Calculated properties

r²SCAN+SOC gives Cu3AgZn2Sn2S8 [P1, no. 1] an energy of mixing ΔE_mix (reference states: Cu2ZnSnS4 and Ag2ZnSnS4, both in space group Pmc21) of 5.335 meV atom⁻¹.